Simulation summary

[MACE-MPA-0 (machine-learned potential)] TaMoN2 in Pmm2: V/N = 10.5 Å³ per atom
[ωB97X] double perovskite Sr2AlTaO6 in Fm-3m, -1.2% uniaxial strain along [001]: V/N = 11.9 Å³ per atom
[r2SCAN meta-GGA] Ir2CuZn in P4mm, under uniaxial strain of +0.75% in the [100] direction: V/N = 13.4 Å³ per atom
[MS-PBEl] Sr4TeSe3 in P4/mmm: V/N = 33.7 Å³ per atom